Calculated properties

We ran r2SCAN meta-GGA on Y6Co2Bi in Immm and found that its nearest neighbours (Co–Co) is 2.21 Å, its nearest neighbours (Y–Co) is 2.73 Å and its nearest neighbours (Y–Bi) is 3.15 Å.
We ran r2SCAN meta-GGA on KAg2PSeS3 in Cm and found that its nearest neighbours (P–S) is 2.05 Å, its nearest neighbours (P–Se) is 2.23 Å, its nearest neighbours (Ag–S) is 2.57 Å and its nearest neighbours (K–S) is 3.20 Å.
When NiAs-type ZrTe in P6_3/mmc is calculated with r2SCAN meta-GGA, the nearest neighbours (Zr–Te) is 2.93 Å.
When B2 TiFe is calculated with r2SCAN meta-GGA, the nearest neighbours (Ti–Fe) is 2.54 Å.